DFT results

1. Rb3KAg2P2 (#6): r²SCAN with spin–orbit coupling spin splitting of the valence band 0.00 meV, energy separation of the spin-split conduction bands 0.00 meV, conduction-band spin-splitting coefficient α 0.07 eV Å
2. La2Rh4PdSb3 (#115): r²SCAN 5d-projected local density of states at the Fermi level per eV per lanthanum atom 0.55, 4f-projected local density of states at the Fermi level per eV per lanthanum atom 0.079, 4d-projected local density of states at the Fermi level per eV per rhodium atom 0.49, 4d-projected local density of states at the Fermi level per eV per palladium atom 0.53, 5s-projected local density of states at the Fermi level per eV per antimony atom 0.019, 5p-projected local density of states at the Fermi level per eV per antimony atom 0.41